DFT results

As in bcc Mo at the Σ = 3 symmetric tilt boundary, GB plane (111), rotation axis [1-10], one impurity atom per 0.69 nm²; r²SCAN (remark: this method missed its lab check); segregation energy from a substitutional site in bulk Mo (negative if bound) (most stable site) -1.29 eV